First-principles data

Within PBEsol, Ga-doped wurtzite Al₀.₈₃Sc₀.₁₇N with Ga on 33.3% of cation sites (stress-free, one quasi-random Al24Ga16Sc8N48 cell, single domain) (remark: not checked against measurements) is found to have a piezoelectric coefficient e33 of 1.59 C/m2, a piezoelectric coefficient e31 of -0.61 C/m2, a piezoelectric coefficient e15 of -0.32 C/m2 and a clamped-film piezoelectric coefficient e31,f of -1.27 C/m2.
The reaction Ge-H* + SiH2Cl2 → Ge-Cl* + SiH3Cl on (2×1)-reconstructed Si₀.₅Ge₀.₅(100) with each dimer atom capped by one H (1.22 nm² cell) was studied in ωB97M-V//r2SCAN+rVV10 (remark: not checked against measurements; one random arrangement of the alloy), where its reaction energy with the products still adsorbed, referenced to the separated reactants equals -0.13 eV, its E(separated products) − E(separated reactants) equals 0.19 eV and its byproduct desorption energy, E_des equals 0.31 eV.
the reaction Ru(C2H5)Cp(CO)2* → Ru(C2H4)Cp(CO)2* + H* on Ru(0001) precovered with 1.9 (Cp) per nm² (1.59 nm² cell) was studied in optB88-vdW//rev-vdW-DF2 (remark: the same calculation in rev-vdW-DF2 missed its lab check on clean surfaces' barriers), where its activation energy from the adsorbed reactant equals 0.95 eV, its ETS − E(gas-phase reactant) equals -1.75 eV and its ΔΔE_TS (covered − clean, each vs. gas phase) equals 0.13 eV.
A Zn atom (bonded to 4 O; 2.14 Å from the defect) at an O vacancy (charge 0; the missing O was bonded to 2 In and 2 Zn; nearest metals In at 1.7 Å, Zn at 1.9 Å, In at 2.1 Å, Zn at 2.1 Å and Ga at 3.4 Å) in a-InGaZnO₄ at a low density of 5.24 g/cm³ was studied in r2SCAN (remark: such values missed their lab check; a learned potential made the glass), where its C_Q(⁶⁷Zn) equals 34.6 MHz and its asymmetry parameter η of the electric field gradient tensor equals 0.68.
The O_As–Hᵢ pair in B3 aluminium arsenide (charge 0, Cs symmetry, local vibrational mode: the 4th highest of 10 found about its light atoms) was studied in r2SCAN (remark: further local modes may be missing), where its harmonic ¹⁶O → ¹⁸O isotope shift for the defect O atom equals -21.2 1/cm.
Within transition-state theory on HSE06-D3(BJ)//r2SCAN+rVV10, the reaction [C4H10O2Si]H* + MoO2Cl2 → [C4H10O2Si]MoO2Cl* + HCl at a full inhibitor layer of butyltrihydroxysilane (bound by Si(nBu)(OH)3 + H* → SiC4H11O2* + H2O; 2.8 per nm²) on amorphous SiO₂ surface with an OH density of 4.1 nm⁻² (1.45 nm² cell, gas at 10 Pa) (remark: not checked against measurements; one patch of a glass that a learned potential made; the slab has a lower form; with estimated vibrations) is found to have an Arrhenius activation energy at 400 °C, relative to the adsorbed state of 0.78 eV, a log k (base 10, k in s⁻¹) for the surface reaction from the adsorbed state at 400 °C of 7.4, a base-10 logarithm of the reverse rate coefficient in s⁻¹ at 400 °C of 11.5 and a log10 of the reactive sticking coefficient at 400 °C of -3.4.
Within ωB97M-V//r2SCAN+rVV10, the reaction [C2H3O2]* + Hf(NEtMe)4 → NEtMe* + [C2H3O2]Hf(NEtMe)3 (Hf(NEtMe)4 = tetrakis(ethylmethylamido)hafnium) at a full inhibitor layer of acetic acid (bound by AcOH + NH2* → C2H3O2* + NH3; 4.3 per nm²) on a-Si₃N₄ surface bearing 4.3 NH₂ groups and 4.3 NH groups per nm² (1.16 nm² cell) (remark: not checked against measurements; its edge-sharing tetrahedra may be unusually reactive; one patch of a glass that a learned potential made; the slab has a lower form) is found to have a reaction energy with the products still adsorbed, referenced to the separated reactants of -1.57 eV and an E(separated products) − E(separated reactants) of -0.71 eV.
Within scalar-relativistic r2SCAN, the C + Ga system (two neutral atoms in free space) (lowest electronic state found, relative to the separate atoms) (remark: not checked against measurements) is found to have an E_int at R = 0.4 Å of 762.3 eV, an E_int at R = 0.45 Å of 542.6 eV, an E_int at R = 0.5 Å of 388.5 eV, an E_int at R = 0.6 Å of 209.8 eV, an E_int at R = 0.7 Å of 121.2 eV and an E_int at R = 0.8 Å of 73.62 eV.
CHNH₂(a) → CNH₂(a) + H(a) on the Ni(111) facet was studied in RPBE//rev-vdW-DF2, where its activation energy from the adsorbed reactant equals 0.12 eV.
Within a collision-limit estimate on r2SCAN-D4//PBE0-D3(BJ) with Lindemann falloff, the gas-phase reaction Rh2Cl2(CO)4 → Rh2Cl2(CO)3 + CO (remark: not checked against measurements) is found to have a log10 of an upper bound on the rate constant in s⁻¹ at 300 °C, in 100 Pa of N₂ of -2.7.
Within optB88-vdW//rev-vdW-DF2, adsorbed SiH₂Cl₂ on Si-terminated NbSi₂(10-12) carrying 5.2 pre-adsorbed I per nm² (1.53 nm² cell) (remark: the same calculation in rev-vdW-DF2 missed its lab check on clean surfaces; the surface itself rearranges) is found to have an E_ads (negative if bound) of -0.63 eV.
the gas-phase reaction CH3CHNC(CH3)NC(CH2)CH3 → CH3C(CH2)NCCH3 + CH3CHN was studied in optB88-vdW//PBE0-D3(BJ) (remark: not checked against measurements), where its heat of reaction, ΔH, at 298 K equals 311.1 kJ/mol.
Within r2SCAN+rVV10, the CH₃/NiAl(110) adsorption system with a bare substrate (coverage 1.08 per nm², intact) is found to have a Q_Bader(adsorbate), net of -0.61 e, a change in work function on adsorption (ΔΦ) of -0.42 eV and an absolute Hirshfeld spin moment of the adsorbate of 0.00 μ_B.
Within ωB97M-V//ωB97X-D3(BJ), the gas-phase dissociative electron attachment e⁻ + WF5(NHMe) → WF4(NHMe)⁻ + F (remark: not checked against measurements) is found to have a thermodynamic threshold energy at 0 K of 2.79 eV.
an adlayer of atomic N on Al/Co-terminated CoAl(110) (0.91 nm² cell) was studied in rev-vdW-DF2 (remark: not checked against measurements; the surface itself rearranges), where its average formation energy per adsorbate at a coverage of 11.0 nm⁻², relative to gas-phase N₂ equals -0.29 eV and its average formation energy per adsorbate at a coverage of 13.2 nm⁻², relative to gas-phase N₂ equals -0.17 eV.
Sodium interstitial at an intrinsic-type stacking fault with (111) fault plane in germanium [Fd-3m] (charge +1) was studied in PBEsol on rescaled r2SCAN geometries (VASP) (remark: not checked against measurements), where its segregation energy for the most stable site in the planar fault, with negative values meaning binding equals -0.524 eV.
Within rev-vdW-DF2 with spin-orbit coupling, a stack of α-In2Se3-type Ga2Se3 (fourfold side up), α-In2Se3-type Ga2Se3 (fourfold side down) and α-In2Se3-type Ga2Se3 (fourfold side down) (bottom to top) in AcBbA BcCaB CaAbC stacking (sites lettered from the bottom, anions in capitals) (remark: not checked against measurements; rough, as the gap is nearly or fully closed) is found to have a VBM with respect to the top-side vacuum level (at 0.29 of the way from Γ to M) of -6.163 eV, a projected weight of the highest-energy valence band state on layer 1 from the bottom of 0.00 %, a projected weight of the highest-energy valence band state on layer 2 from the bottom of 0.00 %, a projected weight of the highest-energy valence band state on layer 3 from the bottom of 100 %, an EC(Γ) − E_vac,top of -6.195 eV and a layer 1 contribution to the CBM (layers counted from the bottom) of 42 %.
Within PBEsol on r2SCAN geometries, a vacancy of Mo in amorphous MoN (mean over sites) (remark: not checked against measurements; a learned potential made the glass; sites were chosen for an easy hop of the host's atom) is found to have a barrier for a nearby molybdenum atom to jump into the vacant site of 1.31 eV.
Within r2SCAN+rVV10, Hf (single atom) / free-standing 1L h-BN with tetravacancy (1 B + 3 adjacent atoms missing) (where it lands) (remark: this method missed its lab check) is found to have a vertical distance from the sheet midplane of 0.00 Å.
Y-doped wurtzite AlN with Y on 8.33% of cation sites ((0001) film at +2% biaxial strain, one quasi-random Al44Y4N48 cell) was studied in r2SCAN (remark: not checked against measurements), where its ε11^S (static, ⊥ c) equals 8.86 and its static dielectric constant parallel to c at constant strain, ε∥^S equals 10.79.
Within LDA, Ruddlesden-Popper Sr5Ti4O13 ((001) film at +2% biaxial strain, space group Cmc21, the ideal Ruddlesden-Popper cell's axes a ≤ b) (remark: not checked against measurements) is found to have an average polar displacement of Ti along a of 0.079 Å, an avg. Ti polar shift ∥ b of 0.079 Å and a c component of the average Ti polar displacement of 0.000 Å.
Within r2SCAN, cleavage fracture on (100) planes in rhodium aluminide [Pm-3m] (cut between atomic planes 1.49 Å apart, with Al outermost on one side and Rh on the other) is found to have a number of broken bonds per unit area of 67.7 per nm² and a P-wave modulus perpendicular to the plane of 367 GPa.
Within detailed balance with unit sticking on r2SCAN+rVV10//rev-vdW-DF2, SiBr₄ adsorbate on Mo₃Si(110), Si-terminated (remark: the same calculation in rev-vdW-DF2 missed its lab check on binding energies) is found to have a desorption rate constant at 200 °C, log10(k/s⁻¹) of 10.0, a desorption rate constant at 300 °C, log10(k/s⁻¹) of 11.0 and a desorption rate constant at 400 °C, log10(k/s⁻¹) of 11.7.
Within rev-vdW-DF2//r2SCAN+rVV10, the etch step (*Si)SiF3 + F2(g) → *SiF + SiF4(g) (F2 breaking the last Si-Si back bond; once the site has reacted with 2 HF) on Si(100) 2×1 with both atoms of every dimer bearing one H (1.18 nm² cell) (remark: not checked against measurements) is found to have an energy of reaction between the separated reactants and the separated products of -7.66 eV.